Calculated properties

At the HSE06+D3(BJ) level, C8H6F3NO [P-1, no. 2] (at 1.5 gigapascals) shows a calculated minimum vertical band gap of 4.447 eV. At the HSEsol level, LiSr2AuO4 [P4/mmm, no. 123] ((001) biaxial strain, ε = -1%) shows a calculated minimum vertical band gap of 3.015 eV.